We ran WC on a sheet of Mo3Se2STe3 (remark: doubtful: it includes the strain energy of another functional's geometry) and found that its alloy formation energy referenced to the corresponding MoSTe and MoSeTe sheets is 3.366 meV atom⁻¹.